Calculated properties

LDA run on TlRbS₅ (Cm) finished: lowest optical phonon frequency at Γ (imaginary shown as negative) = 44.10 cm^-1